Calculated properties

formula & space group & system & functional & remark & result \\
\hline
hexagonal Ti$_{6}$NiBi$_{2}$ & P$\bar{6}$2m, No. 189 & - & HSE06 & - & N(E) within ~0.2 eV of E$_{F}$ 0.616 states/eV per atom \\
trigonal NiPt$_{3}$O$_{8}$ & P$\bar{3}$m1, No. 164 & biaxially strained by +1.5% in the (0001) plane & TASK & - & calculated band gap 0.83 eV \\
cubic NbCo$_{2}$Ge & Fm$\bar{3}$m, No. 225 & - & MACE-MPA-0 (machine-learned potential) & without LO-TO splitting & top zone-centre optical mode 197 cm-1 \\
hexagonal InTa$_{3}$Bi$_{5}$ & P6/mmm, No. 191 & biaxially strained by -2% in the (10$\bar{1}$0) plane & HSE06 & - & calculated band gap 0.00 eV \\
monoclinic SnBi$_{4}$S$_{7}$ & Cm, No. 8 & -3% [100] uniaxial strain & B3PW91 & - & calculated E$_{g}$^dir 1.238 eV \\
RhPt7 & Fm-3m & - & r2SCAN & - & E$_{f}$ 0.01 eV/atom \\
hexagonal TlYbS$_{2}$ & P6$_{3}$/mmc, No. 194 & - & SCAN+rVV10 & - & effective mass of electrons 0.38 mₑ \\
rhombohedral Sc$_{4}$RhAu$_{2}$Ga & R$\bar{3}$m, No. 166 & - & MS2 & - & calculated band gap 0.00 eV \\
triclinic C$_{7}$H$_{10}$O$_{5}$ & P1, No. 1 & at 4 gigapascals & r²SCAN+D3(BJ) & - & minimum optical phonon frequency ω$_{min}$ at the Γ point (imaginary modes negative) 105.2 cm-1 \\
Ir3Ge & Pm-3m & - & HSE06 & - & E$_{f}$ -0.04 eV/atom \\
tetragonal CaPb$_{2}$Se$_{3}$ & I4/mmm, No. 139 & using the CaPb$_{2}$S$_{3}$ cell parameters & HSE06 & - & calculated E$_{g}$^dir 1.158 eV \\
trigonal Co$_{3}$Pd$_{2}$Ge$_{3}$ & P3m1, No. 156 & - & PBEsol & - & net spin moment 0.26 Bohr magnetons per atom \\